## aluminum substituting for indium near the interface of amorphous Al2O3 on amorphous In3GaZn2O8, layer: amorphous Al2O3, distance from interface 1: 0.1 Å, bonded atoms: 5 O
TASK results
remark: one site in one model; shallow levels aren't counted
stable charge state q for any EF in the a-In3GaZn2O8 gap: 0.00 e